Simulation summary

When MoO2Cl2 adsorbed on a full inhibitor layer of HCOOH (bound by HCOOH → CHO2* + ½ H2; 7.2 per nm²) on bare Mo(110) (1.54 nm² cell, gas at 10 Pa) is calculated with transition-state theory on rev-vdW-DF2//r²SCAN+rVV10 (remark: not checked against measurements; the adsorbed precursor is ionized, so this holds only at about one per cell; with estimated vibrations), the common logarithm of the fraction of sites occupied by the intact molecule at equilibrium at 400 °C, disregarding reactions is -8.6.
We ran transition-state theory on r²SCAN+rVV10 on bis(ethylcyclopentadienyl)ruthenium adsorbed on a full inhibitor layer of butylphosphonic acid (bound by BuPO3H2 + OH* → PC4H10O3* + H2O; 3.3 per nm²) on amorphous HfO2 with 6.7 OH per nm² (1.19 nm² cell, gas at 10 Pa) (remark: not checked against measurements; one patch of a glass that a learned potential made; with estimated vibrations) and found that its common logarithm of the fraction of sites occupied by the intact molecule at equilibrium at 250 °C, disregarding reactions is -7.6.
When SnCl4 adsorbed on amorphous Al₂O₃ surface bearing 7.2 OH groups per nm² (1.11 nm² cell, gas at 10 Pa) is calculated with transition-state theory on HSE06-D3(BJ)//r²SCAN+rVV10 (remark: not checked against measurements; one patch of a glass that a learned potential made; the slab has a lower form), the common logarithm of the fraction of sites occupied by the intact molecule at equilibrium at 250 °C, disregarding reactions is 0.0.
We ran transition-state theory on optB88-vdW//r²SCAN+rVV10 on (tert-butyl)(dimethylamino)dimethylsilane adsorbed on clean TiN(100) (1.16 nm² cell, gas at 10 Pa) (remark: not checked against measurements) and found that its common logarithm of the fraction of sites occupied by the intact molecule at equilibrium at 250 °C, disregarding reactions is -6.2.
When tricarbonyl(trimethylenemethane)ruthenium adsorbed on a full inhibitor layer of 2,2,6,6-tetramethyl-3,5-heptanedione (enol) (bound by Hthd → C11H19O2* + ½ H2; 1.3 per nm²) on clean Cu(111) surface (1.48 nm² cell, gas at 10 Pa) is calculated with transition-state theory on r²SCAN+rVV10 (remark: not checked against measurements; the inhibitors move aside, over an unknown barrier; with estimated vibrations), the common logarithm of the fraction of sites occupied by the intact molecule at equilibrium at 250 °C, disregarding reactions is -6.7.
When bis(ethylcyclopentadienyl)ruthenium adsorbed on a full inhibitor layer of trimethoxy(propyl)silane (bound by Si(nPr)(OMe)3 + H* → SiC5H13O2* + CH4O; 1.6 per nm²) on amorphous Ta2O5 with 4.7 OH per nm² (1.27 nm² cell, gas at 10 Pa) is calculated with transition-state theory on HSE06-D3(BJ)//r²SCAN+rVV10 (remark: not checked against measurements; one patch of a glass that a learned potential made; the slab has a lower form; with estimated vibrations), the common logarithm of the fraction of sites occupied by the intact molecule at equilibrium at 250 °C, disregarding reactions is -5.2.
We ran transition-state theory on r²SCAN+rVV10 on tricarbonyl(trimethylenemethane)ruthenium adsorbed on a full inhibitor layer of 1,3-dimethylimidazol-2-ylidene (bound by IMe + H* → C5H9N2*; 0.7 per nm²) on amorphous SiO₂ surface bearing 4.1 OH groups per nm² (1.45 nm² cell, gas at 10 Pa) (remark: not checked against measurements; one patch of a glass that a learned potential made; the slab has a lower form; with estimated vibrations) and found that its common logarithm of the fraction of sites occupied by the intact molecule at equilibrium at 250 °C, disregarding reactions is -7.6.
We ran transition-state theory on optB88-vdW//r²SCAN+rVV10 on tetrakis(dimethylamido)hafnium adsorbed on a full inhibitor layer of N,N-dimethylaniline (bound by PhNMe2 → C8H10N* + ½ H2; 1.9 per nm²) on clean Ru(0001) surface (1.57 nm² cell, gas at 10 Pa) (remark: not checked against measurements; with estimated vibrations) and found that its common logarithm of the fraction of sites occupied by the intact molecule at equilibrium at 250 °C, disregarding reactions is -6.0.
When HfCl4 adsorbed on a full inhibitor layer of (dimethylamino)trimethylsilane (bound by SiMe3(NMe2) + H* → SiC3H9* + C2H7N; 3.4 per nm²) on amorphous InGaZnO₄ surface bearing 6.9 OH groups per nm² (1.16 nm² cell, gas at 10 Pa) is calculated with transition-state theory on optB88-vdW//r²SCAN+rVV10 (remark: not checked against measurements; one patch of a glass that a learned potential made; the slab has a lower form; with estimated vibrations), the common logarithm of the fraction of sites occupied by the intact molecule at equilibrium at 250 °C, disregarding reactions is -8.7.
When bis(cyclopentadienyl)dimethylhafnium adsorbed on a full inhibitor layer of acetylacetone (enol) (bound by Hacac + NH2* → C5H7O2* + NH3; 3.4 per nm²) on amorphous Si3N4 with 4.3 NH2 and 4.3 NH per nm² (1.16 nm² cell, gas at 10 Pa) is calculated with transition-state theory on optB88-vdW//r²SCAN+rVV10 (remark: not checked against measurements; one patch of a glass that a learned potential made; the slab has a lower form; with estimated vibrations), the common logarithm of the fraction of sites occupied by the intact molecule at equilibrium at 250 °C, disregarding reactions is -5.9.
When HfCl4 adsorbed on a full inhibitor layer of acetylacetone (enol) (bound by Hacac + OH* → C5H7O2* + H2O; 2.0 per nm²), less one molecule per cell, on amorphous TiO₂ surface bearing 4.1 OH groups per nm² (1.46 nm² cell, gas at 10 Pa) is calculated with transition-state theory on optB88-vdW//r²SCAN+rVV10 (remark: not checked against measurements; a better pose may have been missed; one patch of a glass that a learned potential made; with estimated vibrations), the common logarithm of the fraction of sites occupied by the intact molecule at equilibrium at 250 °C, disregarding reactions is 0.0.
We ran transition-state theory on optB88-vdW//r²SCAN+rVV10 on tricarbonyl(trimethylenemethane)ruthenium adsorbed on a full inhibitor layer of aniline (bound by aniline → aniline*; 1.8 per nm²) on clean Pt(111) surface (1.67 nm² cell, gas at 10 Pa) (remark: not checked against measurements; it binds more strongly between the inhibitors; rates may be too high at low temperature; with estimated vibrations) and found that its common logarithm of the fraction of sites occupied by the intact molecule at equilibrium at 250 °C, disregarding reactions is -6.9.
We ran transition-state theory on optB88-vdW//r²SCAN+rVV10 on (benzene)(1,3-cyclohexadiene)ruthenium adsorbed on amorphous WO3 with 4.1 OH per nm² (a model of tungsten's native oxide) (1.46 nm² cell, gas at 10 Pa) (remark: not checked against measurements; one patch of a glass that a learned potential made) and found that its common logarithm of the fraction of sites occupied by the intact molecule at equilibrium at 250 °C, disregarding reactions is -4.1.
We ran transition-state theory on rev-vdW-DF2//r²SCAN+rVV10 on HfCl4 adsorbed on a full inhibitor layer of pyridine (bound by pyridine → C5H4N* + ½ H2; 4.7 per nm²), less one molecule per cell, on clean W(110) surface (1.48 nm² cell, gas at 10 Pa) (remark: not checked against measurements; the inhibitors move aside, over an unknown barrier; with estimated vibrations) and found that its common logarithm of the fraction of sites occupied by the intact molecule at equilibrium at 250 °C, disregarding reactions is 0.0.
When tricarbonyl(trimethylenemethane)ruthenium adsorbed on a full inhibitor layer of acetylacetone (enol) (bound by Hacac + OH* → C5H7O2* + H2O; 3.0 per nm²), less one molecule per cell, on hydroxylated m-ZrO₂(-111) with 4.5 bridging OH/nm² (1.33 nm² cell, gas at 10 Pa) is calculated with transition-state theory on optB88-vdW//r²SCAN+rVV10 (remark: not checked against measurements; the reference layer relaxed to a lower form; with estimated vibrations), the common logarithm of the fraction of sites occupied by the intact molecule at equilibrium at 250 °C, disregarding reactions is -7.2.